Calculated properties

a-SiO2 (1.4 free OH nm⁻²), etch step (*O)3SiF + HF(g) → (*O)2SiF2 + *OH (HF breaking the Si-O back bond), at the Si that starts bonded to F at 1.58, O at 1.62, O at 1.64 and O at 1.66 Å, whose 1.66 Å bond breaks, 1.45 nm² cell
functional: r2SCAN+rVV10
remark: one patch of a glass that a learned potential made; one site of one small amorphous model; the surface is metastable, as it has a lower form
barrier ZPE correction (referenced to the adsorbed initial state): -0.07 eV
ZPE correction to the transition-state energy relative to the separated reactants: 0.01 eV
ΔE_ZPE of adsorption into the pre-reaction state: 0.08 eV
ΔZPE_rxn (separated reactants → product): 0.11 eV

(2×1) structure of the clean Si0.5Ge0.5(001) surface, reaction GeH4(g) → GeH3* + H* (dissociative adsorption) at the two atoms of one dimer (bare Si and bare Si), 2.46 nm² cell
functional: r2SCAN+rVV10
remark: one random arrangement of the alloy
zero-point vibrational contribution to the activation energy out of the adsorbed precursor state: -0.02 eV
zero-point energy correction to the transition-state energy relative to the separated reactants: 0.00 eV
ZPE(adsorbed state before reaction) − ZPE(separated reactants): 0.02 eV
change in zero-point energy from the separated reactants to the product: 0.05 eV

otherwise uncovered silicon (001) surface with 2×1 periodicity, reaction Ga(CH3)2* → GaCH3* + CH3* (decomposition of an adsorbed fragment; the group's CH3 moves to a surface Si atom that is three or more bonds from its site, and its Ga atom bonds to a surface Si atom that is two bonds from its site) at the two atoms of one dimer (Si-Ga(CH3)2 and Si-CH3), 2.36 nm² cell
functional: r2SCAN+rVV10
zero-point energy difference between transition state and initial state: -0.01 eV

H-covered Ge(111), reaction SiH2Cl2(g) + H* → SiH2Cl* + HCl(g) (exchange with a surface group; the two bonds swap partners) at a surface Ge atom, 1.25 nm² cell
functional: r2SCAN+rVV10
zero-point vibrational contribution to the activation energy out of the adsorbed precursor state: -0.07 eV
zero-point energy correction to the transition-state energy relative to the separated reactants: -0.06 eV
ZPE(adsorbed state before reaction) − ZPE(separated reactants): 0.01 eV
ΔZPE of reaction (separated reactants → separated products): -0.05 eV

bare GaSb(110), reaction N (adatom) + Sb (top layer) → N (top layer) + Sb (adatom) (an adatom's exchange into the top layer), 1.58 nm² cell
functional: r2SCAN+rVV10
remark: other bonds change too
zero-point energy difference between transition state and initial state: -0.01 eV
zero-point energy correction to the reaction energy: 0.01 eV

fluorine-terminated m-HfO2(-111) with a F surface density of 18.3 nm⁻², ligand transfer F* + B(CH3)3 → CH3* + BF(CH3)2, which hands CH3 to a top Hf atom (originally bonded to 5 F and 3 O), 1.31 nm² cell
functional: r2SCAN+rVV10
remark: the starting site has a lower form; the surface is metastable, as it has a lower form
ZPE correction to Ea (from the adsorbed state): 0.03 eV
zero-point energy correction to the transition-state energy, relative to the separated reactants: 0.07 eV
ZPE correction to E_ads before reaction: 0.04 eV
ΔZPE of reaction (separated reactants → separated products): 0.00 eV

β-Si3N4(0001) slab capped with 6.0 NH2/nm² and 6.0 NH/nm², etch step (*N)2(*NH)SiCl + HF(g) → (*N)2(*NH)SiF + HCl(g) (HF replacing Cl), 1.50 nm² cell
functional: r2SCAN+rVV10
barrier ZPE correction (referenced to the adsorbed initial state): -0.04 eV
ZPE correction to the transition-state energy relative to the separated reactants: 0.02 eV
ΔE_ZPE of adsorption into the pre-reaction state: 0.06 eV
ΔZPE of reaction (isolated reactants to isolated products): -0.03 eV

GaN(10-10), with one NH2 on each top Ga and one H on each top N, reaction NH2* + aniline → NHPh* + NH3 (surface group's replacement), 0.99 nm² cell
functional: r2SCAN+rVV10
zero-point vibrational contribution to the activation energy out of the adsorbed precursor state: 0.02 eV
zero-point energy correction to the transition-state energy relative to the separated reactants: 0.04 eV
ZPE(adsorbed state before reaction) − ZPE(separated reactants): 0.01 eV
ΔZPE of reaction (separated reactants → separated products): -0.08 eV